First-principles data

Calculations on OsZnPb2O6 in I4/m with DFT-LDA yield a N(E) within ~0.2 eV of E_F of 0.620 states/eV per atom and a largest single-site spin moment (m_max) of 0.000 μB. Calculations on AuCu2AsSe4 in P-42m with AM05 yield a N(E) within ~0.2 eV of E_F of 0.613 states/eV per atom. Calculations on VTi3N4 in Cmmm with DFT (PBEsol) yield a N(E) within ~0.2 eV of E_F of 0.469 states/eV per atom. With r2SCAN meta-GGA, we obtain for WTi3C2N2 in R-3m a N(E) within ~0.2 eV of E_F of 0.388 states/eV per atom. Calculations on zirconium monotelluride in P-6m2 (uniaxial strain ∥ [1-100]: -1.5%) with DFT (PBEsol) yield a N(E) within ~0.2 eV of E_F of 0.155 states/eV per atom, a mean magnitude of the group velocity on the Fermi surface of 3.134 10⁵ m/s, a total energy per atom referenced to zero strain of 1.583 meV atom⁻¹ and a longitudinal stress in uniaxial tension (+) or compression (−) of -1.504 GPa. Calculations on NiFe7 in Cmmm (+2.4% isotropic strain within the (001) plane) with DFT (PBEsol) yield a N(E) within ~0.2 eV of E_F of 1.012 states/eV per atom, a spin polarisation near the Fermi level of 14.44 %, a largest single-site spin moment (m_max) of 2.438 μB and a mean in-plane stress σ_∥ (positive = tensile) of 7.797 GPa. Calculations on NbAu2Se in R-3m with r2SCAN meta-GGA yield a N(E) within ~0.2 eV of E_F of 0.598 states/eV per atom and a mean magnitude of the group velocity on the Fermi surface of 3.694 10⁵ m/s. With r2SCAN+D3(BJ), we obtain for Ti2N2Se in P-3m1 a N(E) within ~0.2 eV of E_F of 0.120 states/eV per atom. With DFT (PBEsol), we obtain for RhAl7 in P-6m2 (at 10 GPa) a N(E) within ~0.2 eV of E_F of 0.338 states/eV per atom. With DFT-LDA, we obtain for UIr2Ge2 in I4/mmm (+3% biaxial strain in the (001) plane) (remark: not the ground state) a N(E) within ~0.2 eV of E_F of 2.264 states/eV per atom, a spin polarisation near the Fermi level of 73.87 % and a largest single-site spin moment (m_max) of 1.918 μB. With DFT (PBEsol), we obtain for MgSrSb in I4/mmm (using the CaMgSb cell parameters) a N(E) within ~0.2 eV of E_F of 0.283 states/eV per atom. With r2SCAN meta-GGA, we obtain for Al2PdNi5 in I4/mmm a N(E) within ~0.2 eV of E_F of 0.574 states/eV per atom, a spin polarisation near the Fermi level of -63.69 % and a largest single-site spin moment (m_max) of 0.392 μB. Calculations on Mn6O in P-31m with r2SCAN meta-GGA yield a N(E) within ~0.2 eV of E_F of 1.034 states/eV per atom. Calculations on PbAgLa2 in Fm-3m with r2SCAN+rVV10 yield a N(E) within ~0.2 eV of E_F of 1.037 states/eV per atom and a mean magnitude of the group velocity on the Fermi surface of 2.268 10⁵ m/s. With DFT-LDA, we obtain for Ni3NbTe4 in P-43m a N(E) within ~0.2 eV of E_F of 1.099 states/eV per atom. With r2SCAN meta-GGA, we obtain for Cu3Au2 in R-3m (using the Au2Ag3 cell parameters) a N(E) within ~0.2 eV of E_F of 0.311 states/eV per atom. With DFT (PBEsol), we obtain for Hg3Pt3La2 in Amm2 (-2.4% isotropic strain within the (001) plane) a N(E) within ~0.2 eV of E_F of 0.517 states/eV per atom, a total energy per atom referenced to zero strain of 10.03 meV atom⁻¹ and a mean in-plane stress σ_∥ (positive = tensile) of -3.098 GPa. With WC, we obtain for PtCoRuNb in Pmmm a N(E) within ~0.2 eV of E_F of 0.696 states/eV per atom and a mean magnitude of the group velocity on the Fermi surface of 3.924 10⁵ m/s. Calculations on InAl2C in P63/mmc with DFT (PBEsol) yield a N(E) within ~0.2 eV of E_F of 0.134 states/eV per atom. Calculations on Pt3ZrSr2Sb4 in P-4m2 with AM05 yield a N(E) within ~0.2 eV of E_F of 0.446 states/eV per atom. With HSE06 hybrid DFT, we obtain for ZnCu2AuSc4 in R-3m a N(E) within ~0.2 eV of E_F of 0.521 states/eV per atom, a shear modulus (VRH average) of 47.91 GPa, a polycrystalline Young's modulus (Hill) of 122.2 GPa, a C11 of 164.4 GPa, a C12 of 59.17 GPa and a C13 of 49.67 GPa. With DFT (PBEsol), we obtain for C11b PdTi2 (uniaxial strain ∥ [001]: +1.5%, transverse dimensions constant) a N(E) within ~0.2 eV of E_F of 0.646 states/eV per atom, a mean magnitude of the group velocity on the Fermi surface of 4.107 10⁵ m/s, a total energy per atom referenced to zero strain of 1.608 meV atom⁻¹ and a longitudinal stress in uniaxial tension (+) or compression (−) of 2.653 GPa. With DFT-LDA, we obtain for NiCo3 in R-3m a N(E) within ~0.2 eV of E_F of 1.173 states/eV per atom, a mean magnitude of the group velocity on the Fermi surface of 2.899 10⁵ m/s, a spin polarisation near the Fermi level of -67.86 % and a largest single-site spin moment (m_max) of 1.527 μB. Calculations on CuV2 in Fmmm (+1.6% isotropic strain within the (001) plane) with WC yield a N(E) within ~0.2 eV of E_F of 0.853 states/eV per atom, a mean magnitude of the group velocity on the Fermi surface of 3.265 10⁵ m/s, a total energy per atom referenced to zero strain of 5.618 meV atom⁻¹ and a mean in-plane stress σ_∥ (positive = tensile) of 3.951 GPa. With DFT-LDA, we obtain for Pd2Mg4YSr in Amm2 a N(E) within ~0.2 eV of E_F of 0.602 states/eV per atom. With WC, we obtain for NiFeP in P-62m a N(E) within ~0.2 eV of E_F of 0.621 states/eV per atom, a spin polarisation near the Fermi level of -70.79 % and a largest single-site spin moment (m_max) of 1.306 μB. Calculations on Y6Te2S in C2/m (using the In6Te2S cell parameters) with r2SCAN meta-GGA yield a N(E) within ~0.2 eV of E_F of 0.877 states/eV per atom. Calculations on Zr3B2 in P4/mbm with v2-sregTM yield a N(E) within ~0.2 eV of E_F of 1.043 states/eV per atom. Calculations on Sn2CoCa in P4/nmm (pressure: 6 GPa) with DFT (PBEsol) yield a N(E) within ~0.2 eV of E_F of 0.714 states/eV per atom. With HSE06 hybrid DFT, we obtain for Ti3MoC4 in R-3m a N(E) within ~0.2 eV of E_F of 0.185 states/eV per atom. Calculations on Co4AgFe in Pmm2 with DFT-LDA yield a N(E) within ~0.2 eV of E_F of 1.011 states/eV per atom, a spin polarisation near the Fermi level of -66.13 %, a shear modulus (VRH average) of 86.12 GPa, a polycrystalline Young's modulus (Hill) of 227.9 GPa, a largest single-site spin moment (m_max) of 2.549 μB and a magnetocrystalline anisotropy energy (MAE, easy axis positive) of 0.033 meV atom⁻¹. Calculations on copper peroxide in Cmcm with r2SCAN+D3(BJ) yield a N(E) within ~0.2 eV of E_F of 0.963 states/eV per atom.